1. Ta2NiO6 [Pbcn, orthorhombic]: r2SCAN meta-GGA (remark: without LO-TO splitting) highest optical phonon frequency at Γ 873 cm^-1
2. π-SnSe, temperature: 300: r2SCAN meta-GGA lattice thermal conductivity along the c axis at 300 K (BTE, r2SCAN) 0.62 W/(m·K); vs expt.: SnSe (Pnma): thermal conductivity 1.9 W/(m K) (single crystal, along c, 300 K, total)
3. CrCl2 [Pnnm]: r2SCAN meta-GGA elastic shear modulus 13 GPa, Young modulus 31 GPa
4. PtIr2Ni2 [C2/m, monoclinic]: r2SCAN meta-GGA maximum atomic magnetic moment μ_max 0.58 μ_B, net magnetization 0.00 T, abs(P(EF)) 0.00 %, energy of the lowest non-ferromagnetic order relative to the ferromagnetic state -6 meV per magnetic atom
5. Al2GaP3 [Amm2, orthorhombic], (101) surface: r2SCAN meta-GGA (remark: may be polar) specific surface energy 1.07 J m⁻²
6. Cu2LuLi2Te4 [P-3m1, trigonal]: r²SCAN+D4 magnetic moment per atom 0.00 μ_B/atom
7. Ta4Cu2O11 [C2/c, monoclinic], temperature: 300: Boltzmann equation in the hybrid HSE06 average κL at 300 K (HSE06, BTE) 2.55 W/(m·K), avg. phonon linewidth/frequency (300 K, BTE, HSE06) 2.87 %, wave-like tunneling fraction of κL at 300 K from the Boltzmann transport equation with HSE06 24.99 %
8. Ag2CuTaTe4 [P-42m], temperature: 600, bands: hse06, carriers: holes, doping: 19: AMSET without the carriers' screening of phonons (r²SCAN's bands fitted to HSE06's, with spin-orbit coupling) p-type Seebeck coefficient S (10¹⁹ cm⁻³, 600 K, AMSET) 414 μV K⁻¹, (S²σ)_max for hole doping (AMSET, T = 600 K) 23.6 μW/(cm K²), maximum p-type power factor along the best axis at 600 K from AMSET 25.8 μW/(cm K²), thermoelectric power factor (PF) anisotropy ratio, best/worst axis, with hole doping optimized for the best axis (AMSET, T = 600 K) 1.3, peak p-type ZT at 600 K with an assumed lattice thermal conductivity 0.87
9. SnCs4Te4 [P-43n, cubic], temperature: 300: Boltzmann equation in PET-MAD, on a structure that the potential relaxed and DFT didn't average lattice thermal conductivity at 300 K from the Boltzmann transport equation with a machine-learned potential 0.34 W/(m·K), highest principal lattice thermal conductivity at 300 K from the Peierls–Boltzmann equation with a machine-learned force field 0.34 W/(m·K), Boltzmann-transport lattice thermal conductivity κl along the poorest-conducting direction at 300 K from a machine-learned force field 0.34 W/(m·K), max/min LTC anisotropy at 300 K (MLIP-BTE) 1.00, κL,avg (300 K, isotopically pure, BTE, MLIP) 0.34 W/(m·K), mean frequency-normalised phonon linewidth at 300 K from MLIP-based Boltzmann transport 3.98 %
10. PtTe [R-3m, rhombohedral]: r²SCAN+D4 bulk modulus K 51 GPa
11. Se8S [P2/c, monoclinic], temperature: 300: r²SCAN+rVV10 maximum directional lattice thermal conductivity at 300 K from the Boltzmann transport equation with r2SCAN 1.95 W/(m·K), average LTC at 300 K excluding isotope scattering, from r2SCAN Boltzmann transport calculations 0.96 W/(m·K), four-phonon contribution to the total scattering rate of heat-carrying phonons at 300 K (BTE, r2SCAN) 21.1 %, phonon mean free path at 50% cumulative lattice thermal conductivity at 300 K (BTE, r2SCAN) 4.7 nm, BTE-calculated LTC along the a axis at 300 K using r2SCAN 1.95 W/(m·K), component of the lattice thermal conductivity tensor along b at 300 K (DFT-r2SCAN, BTE) 0.51 W/(m·K)
12. Zr2SrBaSeS5 [P21/m, monoclinic], gap: own, wavelength: 1550, thickness: 500: r²SCAN with independent particles and r²SCANh's gap, at long wavelengths static refractive index in the independent-particle approximation 2.62, independent-particle birefringence Δn in the long-wavelength limit 0.185
13. Ga2Ca2O5 [Ima2, orthorhombic]: HSE06 hybrid DFT magnetic moment per atom 0.00 μ_B/atom
14. Sc2Ba4NaB8O18ICl2 [P42nm, tetragonal]: r2SCAN meta-GGA bulk modulus K 53 GPa
15. Sc3C4 [I4/m, tetragonal], (001) surface: r2SCAN meta-GGA specific surface energy 1.78 J m⁻²
16. Be4GeTe5 [P3m1, trigonal], temperature: 300: Boltzmann equation in r²SCAN+rVV10 direction-averaged lattice contribution to the thermal conductivity at 300 K from Boltzmann transport theory at the r2SCAN level 9.13 W/(m·K), κ_lat along the lowest-conductivity axis (T = 300 K, r2SCAN+rVV10) 2.20 W/(m·K), κ_lat anisotropy (most conductive over least conductive direction) at T = 300 K in r2SCAN with a dispersion correction 5.7, average frequency-normalised phonon broadening at 300 K from r2SCAN including dispersion interactions 0.6 %, off-diagonal share of the lattice thermal conductivity at 300 K from r2SCAN Boltzmann transport 1.91 %
17. Li2Cd3Cl8 [C2/m]: r2SCAN meta-GGA elastic shear modulus 10 GPa, Young modulus 27 GPa
18. Pd4S [P-421c, tetragonal]: r2SCAN meta-GGA bulk modulus K 157 GPa
19. HfPbCl6 [C2/c, monoclinic]: r²SCAN+rVV10 magnetic moment per atom 0.00 μ_B/atom
20. TiSiSe [P4/nmm], no spin: r2SCAN meta-GGA cell volume per atom 17.5 Å³ per atom
21. TiScTe2 [P-3m1, trigonal]: r2SCAN meta-GGA E_f -1.07 eV/atom
22. LaSb9As [P4/nmm, tetragonal]: r²SCAN+rVV10 cell volume per atom 28.6 Å³ per atom
23. Ta2Sc5C4N3 [R-3m, rhombohedral]: r2SCAN meta-GGA cell volume per atom 11.6 Å³ per atom
24. In3O [P-3m1, trigonal]: anisotropic Eliashberg theory in PBEsol anisotropic Eliashberg Tc 5.2 K
25. Li5Cu12Al12 [I-43m]: r2SCAN meta-GGA magnetic moment per atom 0.00 μ_B/atom
26. AgSe [Pbca, orthorhombic], (001) surface: r2SCAN meta-GGA specific surface energy 0.25 J m⁻²
27. MnTa [Pm-3m, cubic], (211) surface, non-spin-polarized: DFT (PBEsol) electron work function 3.97 eV
28. AgAuAs2Te2 [C2]: Boltzmann equation in r²SCAN+rVV10 off-diagonal share of the lattice thermal conductivity at 300 K from r2SCAN Boltzmann transport 5.17 %, κL,max/κL,min at 300 K (r2SCAN, BTE) 2.00, minimum principal component of κph(300 K) from the BTE at the r²SCAN level 1.01 W/(m·K), mean relative phonon linewidth at 300 K (BTE, r2SCAN) 1.71 %, direction-averaged lattice contribution to the thermal conductivity at 300 K from Boltzmann transport theory at the r2SCAN level 1.51 W/(m·K)
29. Sn2KBr5 [I4/mcm, tetragonal]: r²SCAN+rVV10 magnetic moment per atom 0.00 μ_B/atom
30. Zr5BC4 [I4/m, tetragonal], spin-orbit: if heavy: r2SCAN meta-GGA line resistivity at 8 nm linewidth and 300 K (square cross-section, r2SCAN with any spin-orbit coupling correction) 23.6 μΩ·cm
31. Ca3SrSi4 [Pmm2, orthorhombic]: r2SCAN meta-GGA magnetic moment per atom 0.00 μ_B/atom
32. Al2CdSiN4 [Pmn21, orthorhombic], temperature: 300, mass of: Al, mass: 69.7: Boltzmann equation in r²SCAN+rVV10, with Al's mass set to 69.7 Tr(κph)/3 at T = 300 K from the phonon Boltzmann equation at the r2SCAN level, with one atomic species assigned a different mass 47.86 W/(m·K), maximum directional κL at 300 K from the r2SCAN phonon Boltzmann transport equation with one element's mass modified 51.44 W/(m·K), lattice thermal conductivity along the least conductive direction at 300 K (BTE, r2SCAN, one element's atomic mass modified) 41.59 W/(m·K), κ_lat anisotropy ratio (max/min) at 300 K from the r2SCAN phonon BTE with mass substitution on a single element 1.24, isotopically pure average lattice thermal conductivity at 300 K (r2SCAN, BTE, one element's mass changed) 49.26 W/(m·K), r²SCAN BTE mode-averaged phonon linewidth normalized by frequency at 300 K with mass substitution on one element 0.44 %